formula, symmetry, case, method, volume [Å³/atom]
KGeTe2, P-42_1c, -, DFT (PBEsol), 36.3
Sm2O2(CO3), Pbcn, -, r2SCAN meta-GGA, 13.1
Rb3W2O8, P-1, -, r2SCAN meta-GGA, 18.4
CsSc2AsSe2, P6_3/mmc, -, r2SCAN+rVV10, 25.7
NaLiCaZrF8, I-4, -, HSE06 hybrid DFT, 12.5
Sc12Hg6B18O, P31m, spin polarization neglected, r2SCAN meta-GGA, 12.9
ScWMo2, P4/nmm, -, r2SCAN meta-GGA, 17.6
CaBiO(PO4), P2_1/c, -, r2SCAN meta-GGA, 14.8